amorphous SiO2 surface bearing 4.1 OH groups per nm², tetrakis(ethylmethylamido)hafnium adsorbed, simulation cell cross-section 1.45 nm² by rev-vdW-DF2//r2SCAN+rVV10 (remark: not checked against measurements; one patch of a glass that a learned potential made; the slab has a lower form) → molecular adsorption energy (negative if bound) -1.33 eV